crystal, system, method, remark, "Arrhenius activation energy at 250 °C, relative to the adsorbed state [eV]", log10[k(250 °C)/s⁻¹] for the adsorbed precursor state reacting
amorphous Ta2O5 surface with an OH density of 4.7 nm⁻², "reaction O-H* + HfCpCl3 → O-Hf(C5H5)Cl2* + HCl (HfCpCl3 = trichloro(cyclopentadienyl)hafnium), 1.27 nm² slab cell, gas phase at 10 Pa", transition-state theory on rev-vdW-DF2//r2SCAN+rVV10, this method missed its lab check on sticking probabilities; includes a surface proton's move; one patch of a glass that a learned potential made; other bonds change too; the slab has a lower form; with estimated vibrations, 0.78, 5.1